DFT results

Q: What does r2SCAN give for C substituting for Si at the B20 CoSi(001)/N-terminated TiN(111) coincidence interface (substituting on the most compressed Si site, one solute atom per 1.15 nm², matched at 6:15 surface cells, rotated by 0°, TiN strained by 1.5% and -2.4%) (remark: not checked against measurements; an idealized interface, with no sites tried inside the TiN; may not be fully relaxed; the host has moments that may be an artifact; the interface was relaxed in a higher electronic state)?
A: The solute binding energy relative to a substitutional site in bulk CoSi, negative if bound is -1.66 eV.

Q: What does r2SCAN give for Sb substituting for Si at the coincidence interface between O-terminated α-quartz SiO2(0001) and B20 CoSi(001) (solute at the most open of the Si sites, 1.54 nm² of interface per solute, matching 8:7 surface unit cells, rotated 0°, SiO2 at 2.9% and 1.8% strain) (remark: not checked against measurements; an idealized interface, with no sites tried inside the SiO2; the partner has distorted; the host has moments that may be an artifact; the interface was relaxed in a higher electronic state)?
A: The solute binding energy relative to a substitutional site in bulk CoSi, negative if bound is -2.22 eV.

Task: estimate the RPBE+D4 result for S substituting for Co at the coincidence interface of B20 CoSi(001) with two sheets of graphene (one solute atom per 0.77 nm², matched at 4:15 surface cells, rotated by 15°, graphene strained by 0.8% and -3%) (remark: not checked against measurements; an idealized interface, with no sites tried inside the graphene; the interface was relaxed in a higher electronic state; the solute relaxes over 1 Å off that site).
Answer: minimum segregation energy over all sites, relative to a substitutional site in bulk CoSi (negative if bound) -4.29 eV

Task: estimate the PBEsol result for As substituting for Si at the coincidence interface of B20 CoSi(001) with Ta-terminated WC-type TaN(0001) (1.54 nm² of interface per solute atom, surface cell ratio 8:21, relative rotation 0°, residual TaN strain -0.5% / -1.5%) (remark: not checked against measurements; an idealized interface, with no sites tried inside the TaN; the interface was relaxed in a higher electronic state).
Answer: minimum segregation energy over all sites, relative to a substitutional site in bulk CoSi (negative if bound) -0.58 eV

Task: estimate the RPBE result for Si substituting for Co at the coincidence interface of B20 CoSi(001) with Ti(0001) (a single antisite atom per 1.15 nm², 6:15 in-plane cell ratio, misoriented by 0°, Ti strained 3.4%/-0.5%) (remark: not checked against measurements; an idealized interface, with no sites tried inside the Ti; the partner has distorted; a lower, rearranged form isn't counted; the interface was relaxed in a higher electronic state).
Answer: minimum segregation energy over all sites, relative to a substitutional site in bulk CoSi (negative if bound) -2.02 eV

Q: What does r2SCAN give for Si substituting for Co at the coincidence interface of B20 CoSi(001) with Ru(0001) (one antisite atom per 0.96 nm², matched at 5:15 surface cells, rotated by 11.6°, Ru strained by 2.5% and -1.4%) (remark: not checked against measurements; an idealized interface, with no sites tried inside the Ru; the host has moments that may be an artifact; the interface was relaxed in a higher electronic state)?
A: The minimum segregation energy over all sites, relative to a substitutional site in bulk CoSi (negative if bound) is -2.72 eV.

Q: What does r2SCAN give for Si substituting for Co at the coincidence interface of B20 CoSi(001) with bcc Ta(110) (a single antisite atom per 1.15 nm², 6:15 in-plane cell ratio, misoriented by 1°, Ta strained 2.7%/-3.2%) (remark: not checked against measurements; an idealized interface, with no sites tried inside the Ta; the host has moments that may be an artifact; the interface was relaxed in a higher electronic state)?
A: The minimum segregation energy over all sites, relative to a substitutional site in bulk CoSi (negative if bound) is -2.36 eV.